Computed values

We ran DFT (r2SCAN) on TaRu₆Al₅ in Cmmm, No. 65 and found that its N(E) within ~0.4 eV of EF is 0.611 states/eV per atom.
When Pb3CdS2Se2 in R3m (-0.75% biaxial strain in the (11-20) plane) is calculated with vdW-DF-cx, the hole effective mass (harmonic mean over directions) is 0.250 mₑ, the strain energy per atom is 0.847 meV per atom and the half-trace of the in-plane stress tensor (compression negative) is -0.702 GPa.
We ran rev-vdW-DF2 on NaAuH2S2 in Pm and found that its calculated E_gap is 0.94 eV.
When LaY₃Zn₃Ga in R3̄m, No. 166 (R-3m order with 25% unlike pairs) is calculated with DFT (r2SCAN), the volume per atom is 23.7 A^3/atom.
We ran hybrid DFT (HSE06) on CrRuIrGa in R3m, No. 160 and found that its net spin moment is 0.00 Bohr magnetons per atom.
We ran SevenNet-0 (machine-learned potential) on GdY₃Al₄O₁₂ in Pm, No. 6 and found that its volume per atom is 10.5 A^3/atom.
When CO2 in Pa-3 (at 8 GPa) is calculated with r2SCAN-L, the CBM effective mass is 1.21 mₑ.
When Hf4ZrS8Te2 in P3m1 is calculated with rVV10, the volume per atom is 24.4 A^3/atom.
When RbBaCl3 in P4/mbm is calculated with rSCAN (remark: doubtful), the hole effective mass (harmonic mean over directions) is 2.699 mₑ.
We ran LDA+U on Zn2HfZrN4 in P2/m (remark: doubtful) and found that its CBM effective mass is 0.45 mₑ.
When CoAgAl₂ in Fm3̄m, No. 225 is calculated with DFT (PBEsol), the formation energy per atom is -0.21 eV/atom.
When cubic perovskite barium bismuth oxide is calculated with DFT (r2SCAN), the N(E) within ~0.2 eV of EF is 0.152 states/eV per atom, the G_Hill is 64.84 GPa, the Hill-averaged Young's modulus is 165.3 GPa, the C11 is 235.2 GPa, the C12 is 65.59 GPa and the C44 is 54.13 GPa.
We ran r2SCAN+rVV10 on ordered GeSe₀.₂₅S₀.₇₅ in P1, No. 1 and found that its volume per atom is 24.3 A^3/atom.
We ran hybrid DFT (HSE06) on Ti₆In₂N in P3̄m1, No. 164 (at 3 GPa) and found that its N(E) within ~0.2 eV of EF is 0.806 states/eV per atom.
When ordered ZrS₀.₂Se₁.₈ in P3m1, No. 156 (at 1.5 GPa) is calculated with r2SCAN+rVV10, the calculated minimum vertical band gap is 1.056 eV.
We ran Hartree-Fock on ZnCd₅S₂Te₄ in P3m1, No. 156 and found that its calculated E_gap is 6.79 eV.
When C₂₂H₁₂N₂O₂S in P1̄, No. 2 (at 1.5 GPa) is calculated with DFT (LDA) (remark: doubtful), the CBM effective mass is 3.95 mₑ.
We ran DFT (r2SCAN) on MgCo₆GaC₂ in Fm3̄m, No. 225 (spins alternating (111) planes) and found that its volume per atom is 10.5 A^3/atom.
When CrPt2Ni in I-4m2 is calculated with DFT (LDA), the calculated E_gap is 0.00 eV.
We ran hybrid DFT (HSE06) on Cd₂GePbP₄ in I4̄, No. 82 and found that its calculated E_gap is 0.85 eV.
We ran rVV10 on C₁₈H₁₆Cl₂N₄O₂S₂ in P1̄, No. 2 and found that its CBM effective mass is 2.12 mₑ.
When Nb₂Ni in Fmmm, No. 69 (Fmm2 order) is calculated with DFT (r2SCAN), the calculated E_gap is 0.00 eV.
When VB3 in R-3m is calculated with DFT (LDA), the N(E) within ~0.2 eV of EF is 0.170 states/eV per atom.
We ran rVV10 on C₄H₅N₃O₂ in P1, No. 1 (remark: doubtful) and found that its CBM effective mass is 2.54 mₑ.
We ran optB88-vdW on Rb2MgPo2 in Ibam and found that its volume per atom is 43.3 A^3/atom.
When Hf3ZrSi2Te2 in P3m1 is calculated with DFT (PBEsol) (remark: without LO-TO splitting), the highest-frequency Γ mode without LO–TO splitting is 395 cm-1.
We ran vdW-DF-C09 on Li₂SiTe₃ in Imm2, No. 44 and found that its formation energy per atom is -0.47 eV/atom.
We ran OFR2 on Au8In2Bi in P-1 and found that its N(E) within ~0.4 eV of EF is 0.320 states/eV per atom.
When Ti₂ZnGa in P4/mmm, No. 123 (+1.2% biaxial strain in the (001) plane) is calculated with PBEsol+DMFT, the largest screened d-shell local moment in the paramagnetic phase is 0.335 μ_B, the largest instantaneous d-shell magnetic moment is 1.694 μ_B and the quasiparticle mass enhancement is 1.371.
When ruthenia in C2/m, No. 12 is calculated with MS0, the N(E) within ~0.2 eV of EF is 0.484 states/eV per atom.
We ran DFT (r2SCAN) on Ba₂Pt₂Pd₂P₃ in I4̄m2, No. 119 and found that its formation energy per atom is -0.96 eV/atom.
When InScPt2Ga2 in P-3m1 (at 5 GPa) is calculated with hybrid DFT (HSE06), the calculated E_gap is 0.00 eV.